Computed values

Q: What does r²SCAN give for monoclinic BiSc6S3 [#11]?
A: The average Bader volume per Bi atom is 42.2 Å³, the average Bader volume per Sc atom is 15.0 Å³ and the average Bader volume per S atom is 25.3 Å³.

Task: estimate the r²SCAN result for tetragonal Pd5GaAs [#123].
Answer: average volume per atom 15.4 A^3/atom

Q: What does r²SCAN+rVV10 give for tetragonal Sr2Pt3AgBi4 [#115]?
A: The reflectance at a wavelength of 450 nm is 43 %, the reflectance at a wavelength of 550 nm is 40 %, the reflectance at a wavelength of 633 nm is 48 % and the reflectance at a wavelength of 650 nm is 51 %.

Task: estimate the r²SCAN result for ZnSc2S4 [Pnma].
Answer: E_above_hull 29 meV per atom, cohesive energy 4.87 eV/atom and crystallographic density Dx 3.25 g cm⁻³

Q: What does r²SCAN give for hexagonal Sc6CuSb2 [#189]?
A: The wavelength of the reflectance dip is 490 nm and the reflectivity at the dip is 35 %.

Task: estimate the r²SCAN result for tetragonal CaYZnAl [#99].
Answer: ε2 at 3 eV excluding the intraband (Drude) term 13 and ε2 at 5 eV excluding the intraband (Drude) term 4.1

Task: estimate the r²SCAN result for orthorhombic Na3Fe2S4 [#62].
Answer: me* 9.60 mₑ

Q: What does r²SCAN give for FePt6Ag [P4/mmm]?
A: The ε2 at 3 eV excluding the intraband (Drude) term is 12 and the ε2 at 5 eV excluding the intraband (Drude) term is 4.8.